Calculated properties

According to r2SCAN meta-GGA, an In atom (bonded to 6 O; to 5 O without the defect; 2.61 Å from the defect) at interstitial H (charge +1; as a hydroxyl; nearest metals In at 2.5 Å, Zn at 2.6 Å, In at 2.6 Å, Zn at 2.7 Å and Ga at 2.9 Å) in low-density a-InGaZnO4 (ρ = 5.53 g/cm³) (remark: such values missed their lab check, which had only other elements; a learned potential made the glass; includes a lasting rearrangement of the glass) has a C_Q(¹¹⁵In) of 187 MHz and an asymmetry parameter η of the electric field gradient tensor of 0.42.